First-principles data

r²SCAN gives La4NiIn12 (space group Im-3m) an unscreened Drude plasma frequency ħω_p of 3.16 eV, an energy of the lowest plasmon mode of 11.91 eV, a −ε_1/ε_2 at 633 nm of 0.55, a total solar absorptance of an opaque surface of 32 %, a visible light transmittance of a 10 nm film of 20 % and an interband ε_2 averaged over 800–2500 nm of 55.
r²SCAN predicts that HfZr3Rh2 (space group P4mm) has an interband ε_2 averaged over 800–2500 nm of 39.
r²SCAN predicts that Na2SrSn3O8 (space group R3m) has a m_h (∥ ab) of 6.9 m0.
r2SCAN+rVV10 predicts that Rb2Se2S (space group Cmc21) has an effective hole mass parallel to a of 1.9 m0 and an effective mass of holes in the c direction of 3.0 m0.